According to r2SCAN, a (001) slab of orthorhombic CoCrP (Pnma) (thickness t = 9.9 Å) (remark: doubtful) has a surface formation energy of 2.1 J m⁻². According to PBEsol+SOC, a (110) slab of monoclinic VRb2F2Cl4 (C2/m) (thickness t = 5.6 Å) (remark: doubtful: it includes the strain energy of another functional's geometry) has a surface formation energy of 0.1 J m⁻².